Calculated properties

[r2SCAN] amorphous InGaZnO4, O atom (bonded to 2 In and 1 Zn; 2.86 Å from the defect) at interstitial H (charge +1; as a hydroxyl; nearest metals Ga at 2.4 Å, In at 2.6 Å, Ga at 2.8 Å, Ga at 2.9 Å and Zn at 3.0 Å) (remark: such values missed their lab check; a learned potential made the glass; includes a lasting rearrangement of the glass): ¹⁷O quadrupole coupling C_Q (eQV_zz/h) = 5.15 MHz, quadrupolar asymmetry = 0.41
[HSE06 on r²SCAN geometries] amorphous indium gallium zinc oxide with an atomic ratio of In:Ga:Zn = 2:1:1, O atom (bonded to 2 In and 1 Ga; 3.93 Å from the defect) at interstitial H (charge -1; as a hydroxyl; nearest metals In at 2.7 Å, In at 2.8 Å, In at 2.9 Å, Ga at 2.9 Å and Ga at 2.9 Å) (remark: such values missed their lab check; a learned potential made the glass; metals trap two of the electrons, and in HSE06 such forms are almost never as stable as charge +1; includes a lasting rearrangement of the glass): ¹⁷O quadrupole coupling C_Q (eQV_zz/h) = 3.68 MHz